Calculated properties

Pt-Ni-Al compound Pt$_{2}$NiAl$_{3}$ (space group R3m) / vdW-DF-cx / density of states within about 0.4 eV of the Fermi level 0.504 states/eV per atom
Cr-Ir-Al compound CrIrAl$_{2}$ (space group Fm$\bar{3}$m), (110) face, 6.4 Å film / HSE06 hybrid DFT / work function 4.8 eV
dicopper tin trisulfide (Cu$_{2}$SnS$_{3}$) (space group Cmc2$_{1}$), (100) face, 11.4 Å film / DFT (PBEsol) / surface energy 0.3 J/m2
Sn2WMo2S10 (space group P1) / r2SCAN meta-GGA / theoretical widest gap near the Fermi level 0.411 eV / theoretical gap between filled and empty levels 0.411 eV
cobalt(II) selenide (CoSe) (space group R$\bar{3}$m), sheet, 2 layers / PBEsol+DMFT / largest lasting moment of a d shell in the paramagnet 0.337 μB / largest instantaneous moment of a d shell 1.528 μB / mass enhancement of the quasiparticles 1.620
KNiRhCl$_{6}$ (potassium nickel rhodium chloride) (space group P312), neutral chlorine interstitial, 27-atom cell / r2SCAN meta-GGA / net spin moment of the cell 6.999 μB / largest spin moment on one atom 1.587 μB
barium molybdate (BaMoO$_{4}$) (space group P2$_{1}$/m), (001) face, 14.9 Å film / HSE06 hybrid DFT / theoretical smallest direct gap 5.688 eV; vs experiment: bulk BaMoO4 (scheelite, I41/a): optical gap = 4.5 eV (powder, ball-milled 5 h at 500 rpm, crystallite size 24 nm, UV-Vis absorption)
Ag2GeTe3 (space group Cmc21) / HSE06 hybrid DFT / lattice constant a 13.37 Å / lattice constant b 7.758 Å / lattice constant c 7.307 Å / density 5.881 g/cm³ / mean distance to the nearest neighbour 2.647 Å / shortest distance between two atoms 2.558 Å